crystal, symmetry, system, theory, mean electron mass [m_e]
trigonal ScAl₂N₃ (scandium aluminum nitride), P3m1, "ε_[0001] = +2%, uniaxial", PBEsol, 1.21
trigonal ScCuS₂ (scandium copper sulfide), P3m1, "ε_[0001] = +0.8%, uniaxial", rev-vdW-DF2, 0.73
In2AlSb3, I-4m2, on the lattice of Ga2AlSb3, PBEsol, 0.29
magnesium metagermanate ilmenite, -, external pressure of 8 GPa, LDA, 0.37